Simulation summary

According to PBE+D3(BJ), InS [P6_3/mmc] has a lowest optical phonon frequency at Γ (imaginary shown as negative) of 21.25 cm⁻¹.

At the PBE+D3(BJ) level, WMoS4 [P-6m2] (at 1 GPa) shows a lowest optical phonon frequency at Γ (imaginary shown as negative) of 36.88 cm⁻¹.

According to DFT-PBEsol, delafossite CuInO2 [R-3m] (-3% biaxial strain in the (0001) plane, other dimensions held) has a lowest optical phonon frequency at Γ (imaginary shown as negative) of 120.9 cm⁻¹.

According to DFT (LDA), L12 Pd3Au has a lowest optical phonon frequency at Γ (imaginary shown as negative) of 132.2 cm⁻¹.